DFT results

[optB88-vdW//rev-vdW-DF2] CH3C(CH)N + O → CH2C(CH)N + OH reaction with all species adsorbed on Mo(111) (remark: the same calculation in rev-vdW-DF2 missed its lab check): activation barrier from the separately adsorbed reactants = 1.16 eV
[RPBE//rev-vdW-DF2] the reaction cod* + O* → cyclo[CH2CH2CHCHCH2CHCHCH]* + OH* on Rh(111), cod: 1,5-cyclooctadiene: activation barrier from the separately adsorbed reactants = 1.18 eV
[RPBE//rev-vdW-DF2] reaction Ru(EtCp)(dmpd)* + H* → Ru(EtCp)* + Hdmpd* on Ru(0001) precovered with 10.1 H per nm², 1.59 nm² cell, Hdmpd: 2,4-dimethyl-1,3-pentadiene, dmpd: 2,4-dimethylpentadienyl (remark: the barrier may be too high, as the path starts above the reactants' lowest state; the search may have missed a lower arrangement of the layer; the path may rise further; only an estimate, as no saddle converged): activation barrier from the separately adsorbed reactants = 1.38 eV
[optB88-vdW//rev-vdW-DF2] the reaction hfac* + N2H4* → Hhfac* + NH2NH* on Ir(211), Hhfac: hexafluoroacetylacetone (enol), hfac: hexafluoroacetylacetonate (remark: the same calculation in rev-vdW-DF2 missed its lab check): activation barrier from the separately adsorbed reactants = 0.52 eV
[RPBE//rev-vdW-DF2] the reaction SiI* + H* → HI* + Si* on Si-terminated Mo3Si(110) (remark: the path may rise further; only an estimate, as no saddle converged): activation barrier from the separately adsorbed reactants = 1.58 eV